First-principles data

Q: What does LDA give for tetragonal ordered Na3CrO4Br0.5Cl0.5 (P4mm, No. 99)?
A: The computed energy gap is 2.74 eV.

Task: estimate the GGA-PBE result for orthorhombic Li5PS4Cl2 (Amm2, No. 38) (-1% biaxial strain in the (001) plane).
Answer: CBM effective mass 1.24 mₑ

Task: estimate the GGA-PBEsol result for monoclinic TiMo3N4 (P2/m, No. 10) (-1.6% biaxial strain in the (100) plane).
Answer: average volume per atom 9.5 Å³ per atom

Task: estimate the MACE-MPA-0 (machine-learned potential) result for tetragonal SrAgNiAs2 (I-4m2, No. 119) (+2% biaxial strain in the (001) plane).
Answer: average volume per atom 20.7 Å³ per atom

Task: estimate the PET-MAD-S 1.6 (machine-learned potential) result for WO3 (Pm-3m) (-1.5% uniaxial strain along [111]).
Answer: lowest optical phonon frequency at Γ (imaginary shown as negative) -246.7 cm-1

Q: What does GGA-PBE give for rhombohedral zinc germanium dinitride (R-3m, No. 166)?
A: The θD from the mean sound velocity is 616.8 K.

Task: estimate the GGA-PBE result for HfMoS5 (Pm) (at 2.5 GPa).
Answer: mass density 4.379 g/cc, mean distance to the closest neighbouring atom 2.322 Å and average first-shell bond length around the S site 2.429 Å

Task: estimate the PBE0 result for LuCrO3 (Pnma) (remark: not the ground state).
Answer: computed energy gap 4.88 eV

Q: What does rev-vdW-DF2 give for rhombohedral NbPC (R-3m, No. 166)?
A: The density of electronic states g(E) within roughly 0.2 eV on either side of the Fermi level is 0.509 states/eV per atom.

Task: estimate the GGA-PBEsol result for WMoN2 (P-3m1) (+0.8% biaxial strain in the (0001) plane).
Answer: average volume per atom 10.0 Å³ per atom

Q: What does GGA-PBEsol give for La2Ni2I (P-6m2)?
A: The density of electronic states g(E) within roughly 0.2 eV on either side of the Fermi level is 0.920 states/eV per atom.

Q: What does TPSS give for Pt3NiAl4 (R3)?
A: The average volume per atom is 14.1 Å³ per atom.

Task: estimate the LDA result for tetragonal NaTaSO2 (P4/mmm, No. 123) (+1% biaxial strain in the (110) plane).
Answer: CBM effective mass 0.27 mₑ

Q: What does LDA give for orthorhombic PbSnO2 (Cmc21, No. 36)?
A: The orientationally averaged effective hole mass (harmonic average) is 1.337 mₑ.

Q: What does SevenNet-l3i5 (machine-learned potential) give for Ti7NiSi8 (Cm)?
A: The ΔEf is -0.68 eV atom⁻¹.

Task: estimate the SevenNet-0+D3(BJ) (machine-learned potential) result for 4H-carborundum (started as P63mc (form 1)).
Answer: relative total energy (R3m phase taken as zero) 0.54 meV/atom